Ca3Ir2 (space group R-3), (10-11) surface by r²SCAN => work function 3.00 eV
Ti4Au2SiN2 (0001) surface (space group P63/mmc, hexagonal) by r²SCAN => work function 4.25 eV
Ti4PbC3 (0001) surface (space group R-3m, rhombohedral) by r²SCAN => work function 4.74 eV
FeBe (201) surface (space group P4/mmm, tetragonal) by r²SCAN => work function 4.58 eV
Pd3Pb3Bi4 (105) surface (space group I4/m, tetragonal) by r2SCAN+rVV10 => work function 4.18 eV
CdScHf2N2 (10-12) surface (space group P63/mmc, hexagonal) by DFT-LDA => work function 3.74 eV
LaNi2Zn3 (30-31) surface (space group P6/mmm, hexagonal), no spin by r²SCAN => work function 3.63 eV
Ti16N17 (001) surface (space group I4/m, tetragonal) by r2SCAN+rVV10 => work function 2.96 eV